Simulation summary

- monoclinic Sc6GeTe5 in #12, (010) surface plane, Te termination above Te and 2 Sc: r2SCAN meta-GGA electron work function 3.27 eV
- LaPtSn in P-62m, (10-10) surface, ending in La over Pt: r2SCAN meta-GGA half the trace of the surface stress tensor (tensile positive) 1.4 N/m
- tetragonal CuZn2AlTe4 in #121, indium substituting for zinc: r²SCAN+rVV10 with HSE06 band edges number of unpaired electrons in the +1 charge state 0.00, number of unpaired electrons in the 0 charge state 1, number of unpaired electrons in the -1 charge state 0.00
- rhombohedral LiSbF6 in #148, lithium self-interstitial: r²SCAN with HSE06 band edges (remark: further charges may be stable) donor level (+/0) above Ev 6.47 eV, donor level (+/0) below Ec 1.29 eV
- tetragonal WOF4 in #79, vacant fluorine site: r²SCAN+rVV10 with HSE06 band edges zero-phonon line for hole capture in charge state 0 4.55 eV, Franck–Condon shift for hole capture at charge 0 1.25 eV, ⟨ħω⟩ (h⁺ capture, initial q = 0) 68 meV, lower bound on the HR factor for hole capture at charge 0 18.3, classical barrier ΔEb for non-radiative hole capture in the 0 charge state 2.18 eV, emission peak energy for radiative hole capture in charge state 0 3.30 eV
- tetragonal AgCuHgSiSe4 in #82, aluminum substituting for silicon, in the growth limit that most favours this defect: r²SCAN with HSE06 band edges formation energy (charge 0, Fermi level at VBM) 0.93 eV, formation energy (charge -1, Fermi level at VBM) 0.97 eV
- cubic La3YO6 in #206, magnesium substituting for lanthanum: r²SCAN with HSE06 band edges 0–0 transition energy for electron capture starting from charge state 0 3.44 eV, reorganisation energy λ for electron capture by a centre of charge 0 1.30 eV, mean phonon energy ħω for electron capture at q = 0 52 meV, S (Huang–Rhys, lower bound) for e⁻ capture at q = 0 25.2, classical nonradiative multiphonon (NMP) barrier for electron capture in charge state 0 0.87 eV, PL peak position for radiative electron capture by the 0 charge state 2.13 eV
- orthorhombic LaNiC2 in #38, (100) surface plane, a half layer of La termination above NiC2: r2SCAN meta-GGA electron work function 2.47 eV